{"compound": "AlCo5NbTi", "space_group": "P4/mmm, no. 123", "system": "neutral vacancy on the aluminum sublattice, vs. pure elements, 32 atoms/cell", "method": "r²SCAN", "formation energy [eV]": 2.7}
{"compound": "MgZn2O3", "space_group": "I-4m2", "system": "neutral H interstitial, 30-atom cell, from the pure elements", "method": "PBEsol", "formation energy [eV]": 1.2}
{"compound": "Pd3Ni", "space_group": "P4/mmm", "system": "neutral Ni vacancy, 32-atom cell, Pd-rich", "method": "PET-OMat-S (machine-learned potential)", "formation energy [eV]": 1.0}
{"compound": "In4AgNi", "space_group": "P4/mmm, no. 123", "system": "neutral nickel-on-silver antisite, vs. pure elements, 24 atoms/cell", "method": "r2SCAN+rVV10", "formation energy [eV]": -0.3}
{"compound": "SnPd6Cr", "space_group": "P4/mmm, no. 123", "system": "neutral vacancy on the tin sublattice, vs. pure elements, 32 atoms/cell", "method": "r²SCAN", "formation energy [eV]": 3.1}
{"compound": "SnHfS3Te", "space_group": "Cm, no. 8", "system": "neutral vacancy on the hafnium sublattice (4-fold site), vs. pure elements, 24 atoms/cell", "method": "r²SCAN", "remark": "doubtful: it includes the strain energy of another functional's geometry", "formation energy [eV]": 5.6}
{"compound": "PbMnTeO6", "space_group": "P312, no. 149", "system": "neutral vacancy on the oxygen sublattice, vs. pure elements, 27 atoms/cell", "method": "r²SCAN", "remark": "not the ground state", "formation energy [eV]": 2.9}
{"compound": "In3Ga2N5", "space_group": "Imm2", "system": "neutral In-on-Ga antisite, 30-atom cell, from the pure elements", "method": "vdW-DF2", "remark": "doubtful: it includes the strain energy of another functional's geometry", "formation energy [eV]": 2.0}